First-principles data

GdOs2 [P63/mmc] was studied in GGA-PBEsol, where its density of states within about 0.4 eV of the Fermi level equals 0.963 states/eV per atom, its spin polarisation near the Fermi level equals 0.77 % and its largest spin moment on one atom equals 7.001 μB. Within GGA-PBEsol, the Ga2 Ge1 S1 (110) surface [I-42d] (15.8 Å film) is found to have an ionization energy of 4.93 eV.